Computed values

Formula	Space group	Case	Functional	Br vibrational energy ħω (lowest of three modes, frozen host lattice) [meV]	Br vibrational energy ħω (middle of three modes, frozen host lattice) [meV]	Vibrational quantum hν of Br in a rigid host (stiffest of three modes) [meV]
TiAlN2	I41/amd	Br trapped at a vacancy of Ti, Br next to 6 N and 3 Ti and 1 Al, one Al atom moved from its own site to a site of Ti	r2SCAN meta-GGA	29	30	36
Ni3Si	Pm-3m	interstitial Br, most stable site, Br takes a site of Si and pushes that atom out, Br next to 10 Ni, one Si atom moved from its own site to a site of Ni, host Ni displaced off the lattice sites	r2SCAN meta-GGA	19	21	30